DFT (PBEsol) predicts that a substitutional Zn impurity at the Co site (Zn_Co) (site 1 of 7) in FeCo₇Pd₄ (P3m1) (doped with 3.57% zinc) has an a of 2.606 Å, a lattice constant c of 24.76 Å, an average nearest-neighbor distance at the 12-coordinate dopant site of 2.577 Å and a ΔV/V (per-atom volumes) of 0.433 %.